Simulation summary

When a Si monovacancy next to a H interstitial defect in 4H-carborundum (space group P63mc) (4H polytype, charge -2, spin 1/2, on the quasi-cubic site of Si, about C1 symmetry, nucleus: C with 4 Si at 1.87 to 1.90 Å, 2.91 Å from the atom with the most spin) is calculated with HSE06, the isotropic ¹³C hyperfine coupling a is 16.7 MHz, the axial ¹³C hyperfine coupling b (A∥ = a + 2b) is 4.42 MHz, the net spin on the atom (in its Voronoi cell) is 0.040 electrons, the net s spin on the atom (in its PAW sphere) is 0.003 electrons and the net p spin on the atom (in its PAW sphere) is 0.022 electrons.